Simulation summary

At the DFT-r2SCAN level, Ga1 In1 Ir1 (No. 62) shows a shortest Ir–Ga distance of 2.52 Å and a shortest Ir–In distance of 2.79 Å. According to DFT-r2SCAN, Mn3 Sn1 (No. 223) has a nearest-neighbour spacing d(Mn–Mn) of 2.56 Å and a shortest Mn–Sn distance of 2.86 Å. According to DFT-r2SCAN, Ir3 Si2 Sr3 (No. 62) has a shortest Ir–Si distance of 2.40 Å and a shortest Sr–Ir distance of 2.86 Å. At the DFT-r2SCAN level, Fe1 Pd5 S1 (No. 123) shows a shortest Pd–S distance of 2.47 Å, a shortest Fe–Pd distance of 2.74 Å and a nearest-neighbour spacing d(Pd–Pd) of 2.74 Å.